* CuZn(110) on LiYF4(101) (scheelite structure): r2SCAN+rVV10 interfacial separation 2.24 angstrom
* Fm-3m LaBi(100)/Fm-3m Rb2TeCl6(100) contact: r2SCAN+rVV10 with HSE06 band edges (remark: this method failed a lab check: a barrier's change between two metals on one substrate) ΦBn 0.65 eV, ΦBp 2.43 eV